Simulation summary

VASP (PBEsol, Makov-Payne) run on polar HfO2 with an O_3c vacancy next to Ti (Δμ(O) = −2 eV) finished: thermal trap depth (1st electron) = 1.90 eV, lattice relaxation energy for the first electron = 0.816 eV, effective correlation energy U_eff = 0.583 eV, binding energy E_bind = 0.506 eV